formula & symmetry & system & functional & remark & result & expt. \\
\hline
Mg₂GeSn₃O₆ & Cm & - & DFT-PBEsol & - & hole mass (harmonic mean over directions) 1.566 m_e & - \\
Sc3Y2Ga2N7 & R3m & - & DFT-PBEsol & - & hole mass (harmonic mean over directions) 0.559 m_e & - \\
Li₂YScTe₄ & Imma & - & EV93 & - & hole mass (harmonic mean over directions) 0.379 m_e & - \\
AsH₄Br & P4/nmm & - & GLLB-SC & doubtful & hole mass (harmonic mean over directions) 1.665 m_e & - \\
CS2 & P42/mnm & +2.25% biaxial strain in the (001) plane, other dimensions held & DFT (LDA) & doubtful & hole mass (harmonic mean over directions) 1.097 m_e & - \\
Li₂Bi₂O₂SSe & P4mm & - & rev-vdW-DF2 & doubtful & hole mass (harmonic mean over directions) 0.779 m_e & - \\
Al4P3As & R3m & - & TASK & - & hole mass (harmonic mean over directions) 0.396 m_e & - \\
SnGe₃Se₃Te & Pm & +2.4% biaxial strain in the (001) plane, other dimensions held & DFT-r2SCAN & - & hole mass (harmonic mean over directions) 0.510 m_e & - \\
6H-ZnS & - & -1.5% uniaxial strain along [11-20] & DFT-r2SCAN & - & hole mass (harmonic mean over directions) 0.494 m_e; energy relative to the unstrained cell 1.329 meV/atom; uniaxial stress, positive in tension -1.450 GPa & unstrained ZnS (phase not stated): hole mass 0.59 m_e \\
Ga2Al3AsSb4 & Cm & +1% uniaxial strain along [010] & DFT-r2SCAN & - & hole mass (harmonic mean over directions) 0.162 m_e; energy relative to the unstrained cell 0.752 meV/atom; uniaxial stress, positive in tension 0.880 GPa & - \\
Al₂TaNbO₈ & Cm & -3% biaxial strain in the (100) plane, other dimensions held & revTPSS & - & hole mass (harmonic mean over directions) 2.709 m_e & - \\
LiSeAsO & Cm & - & DFT (LDA) & - & hole mass (harmonic mean over directions) 0.159 m_e & - \\
W₃MoS₈ & Imm2 & at 8 GPa & r2SCAN+D3(BJ) & - & hole mass (harmonic mean over directions) 0.502 m_e & - \\
CN & Pnnm & at 4 GPa & DFT-r2SCAN & - & hole mass (harmonic mean over directions) 0.618 m_e & - \\
Li₂O & Pnma & -0.75% uniaxial strain along [001] & DFT-r2SCAN & - & hole mass (harmonic mean over directions) 1.567 m_e & - \\
Zn₃STe₂ & P3m1 & -0.5% uniaxial strain along [1-100] & GLLB-SC & - & hole mass (harmonic mean over directions) 0.301 m_e & - \\
KHgN₃O₆ & R3 & - & DFT-HSE06 & doubtful & hole mass (harmonic mean over directions) 1.363 m_e & - \\
Ga₂AlP₃ & Cm & +2% biaxial strain in the (010) plane, other dimensions held & WC & - & hole mass (harmonic mean over directions) 0.287 m_e & - \\
LiNbIrGa & F-43m & - & vdW-DF-C09 & - & hole mass (harmonic mean over directions) 0.243 m_e; shear modulus (Hill average) 89.60 GPa; Young's modulus (Hill average) 231.7 GPa; elastic constant C11 251.7 GPa; elastic constant C12 154.2 GPa & - \\
post-aragonite CaCO₃ & - & at 2 GPa & DFT-PBEsol & doubtful & hole mass (harmonic mean over directions) 1.339 m_e & - \\
Al₄BP₅ & I4̄m2 & - & SCAN+rVV10 & - & hole mass (harmonic mean over directions) 0.373 m_e & - \\
C₁₄H₈O₂ & P2₁/c & - & rVV10 & doubtful & hole mass (harmonic mean over directions) 5.853 m_e & - \\
Mg₂YSbO₆ & R3 & - & WC & doubtful & hole mass (harmonic mean over directions) 3.436 m_e & - \\
Cu₂AlBS₄ & P1 & - & DFT-PBEsol & - & hole mass (harmonic mean over directions) 0.635 m_e; median energy of the optical transitions 5.100 eV; energy relative to the I-4 order 58.27 meV/atom & - \\